{"compound": "gas-phase dissociation InMe → In + CH3", "method": "B2GP-PLYP-D3(BJ)//ωB97X-D3(BJ)", "remark": "not checked against measurements", "BDE at 0 K [eV]": 2.17}
{"compound": "gas-phase dissociation P(tBu)Cl2 → PCl2 + tBu", "method": "r²SCAN-D4//ωB97X-D3(BJ)", "remark": "not checked against measurements", "BDE at 0 K [eV]": 2.39}
{"compound": "gas-phase dissociation AlMe2(NHtBu) → AlMe(NHtBu) + CH3", "method": "r²SCAN-D4//ωB97X-D3(BJ)", "remark": "not checked against measurements", "BDE at 0 K [eV]": 3.25}
{"compound": "cleavage of the InF₃–C₂H₄ bond in gas-phase InF₃(C₂H₄)", "method": "PBE0-D3(BJ)//ωB97X-D3(BJ)", "remark": "not checked against measurements", "BDE at 0 K [eV]": 0.76}
{"compound": "cleavage of the IrCl–OH bond in gas-phase IrCl(OH)", "method": "ωB97M-V//ωB97X-D3(BJ)", "remark": "not checked against measurements", "BDE at 0 K [eV]": 3.77}
{"compound": "the gas-phase dissociation WO2F2 → WOF2 + O", "method": "r²SCAN-D4//ωB97X-D3(BJ)", "remark": "not checked against measurements", "BDE at 0 K [eV]": 7.44}
{"compound": "gas-phase dissociation Hf(EtCp)(NMe2)3 → Hf(EtCp)(NMe2)2 + NMe2", "method": "ωB97M-V//ωB97X-D3(BJ)", "remark": "not checked against measurements", "BDE at 0 K [eV]": 3.91}
{"compound": "the gas-phase dissociation InMe2(SH) → InMe2 + SH", "method": "B2GP-PLYP-D3(BJ)//ωB97X-D3(BJ)", "remark": "not checked against measurements", "BDE at 0 K [eV]": 3.39}